Computed values

Calculations on gold diffusion via vacancies in B2Nb (P6/mmm, no. 191) (substituting for Nb, as a complex with a vacant Nb site) with RPBE on r2SCAN geometries (remark: not checked against measurements) yield a solute-vacancy binding energy (positive if they attract) of 0.88 eV.

With ωB97M(2) with measured sublimation enthalpies, we obtain for the reaction Ir(EtCp)(chd)(g) → Ir(s) + cyclo[C(CHCH3)CHCHCHCH](g) + C6H6(g) + 3/2 H2(g) (chd: 1,3-cyclohexadiene) (remark: the same calculation in ωB97M-V missed its lab check) a reaction enthalpy at 298 K of 1.60 eV.

With rev-vdW-DF2, we obtain for an ordered monolayer of the thiol C18H38S (R-SH → RS* + ½ H2, R = octadecyl) on Ru(0001) (clean surface) (1-molecule cell, 3.97 molecules/nm²) (remark: this kind of calculation missed its lab check; such tilts were far too large) a tilt of the tails from the surface normal of 46 degrees.

With rev-vdW-DF2, we obtain for AlH3(N(CH3)3) adsorbed on Al/Ir-terminated IrAl(110) precovered with 6.8 Cl per nm² (lateral cell area: 1.02 nm²) (remark: this method missed its lab check on clean surfaces; it may split as it lands) an adsorption energy (negative if bound) of -3.24 eV and a change in adsorption energy from the clean surface (positive if weaker) of 0.42 eV.